Within PBEsol, a 6-atom Nb cluster on bare TiN(111), ending in Ti (lowest flat-lying form) (remark: the slab's magnetism may be an artefact) is found to have a shortest Nb-Nb internuclear distance in the cluster of 2.37 Å, a minimum distance to surface Ti atoms of 2.53 Å, a cluster net charge from Bader analysis of -2.19 e, a ms of the cluster (Hirshfeld, net) of 0.0 Bohr magnetons and an adhesion energy of the cluster to the support, without cluster relaxation energy (positive = attractive) of 18.95 eV.